First-principles data

CsPdBr3 (C2/m), (010) surface, 21.4 Å film by r²SCAN -> E_vac − E_VBM 6.40 eV
orthorhombic Zr8Ni3Au (C222), Cu-for-Ni substitution (site 1 of 3), sublattice concentration 1/9 by HSE03 -> electronic density of states near the Fermi level (within about 0.4 eV) 0.936 states/eV per atom